Calculated properties

With RPBE ΔSCF on r²SCAN+rVV10 geometries, we obtain for a surface Cu atom (bonded to 9 Cu, and to N of the adsorbate; 0.1 Å above the adsorbate-free surface's top heavy atom; one of 2 alike) beside intact adsorbed tBuNHNH2 on bare Cu(111) (coverage 1.14 per nm²) (remark: its lab check passed, but had no case like this) a Cu 2p3/2 core-level binding energy (CLBE, Fermi-level reference, aligned to one measured peak) of 932.52 eV and a ΔBE(Cu 2p3/2) vs. the substrate peak of -0.29 eV.
With HSE06 ΔSCF on r²SCAN+rVV10 geometries, we obtain for a surface Cu atom (bonded to 2 H and O, and to C of the adsorbate; 0.7 Å below the adsorbate-free surface's top heavy atom) beside reacted AlEt3 (split into C4H10Al (on Cu and O) and C2H5O (with O from the slab, with no bond to the surface)) on bare Cu2O(111) (coverage 0.81 per nm²) (remark: its lab check passed, but had no case like this; another termination may be more stable; the surface is metastable, as it has a lower form; its calibration, in a metal, may not carry over; other products may be lower; less sure for a transition metal in a compound) a Cu 2p3/2 core-level binding energy (CLBE, from the surface's pre-adsorption vacuum level, aligned to one measured peak) of 938.17 eV.